Simulation summary

1. Y2Sc6SbAs7 (space group Imm2): r²SCAN formation energy referenced to the Cmmm phases of YSc₃Sb₄ and YSc₃As₄ 22.97 meV/atom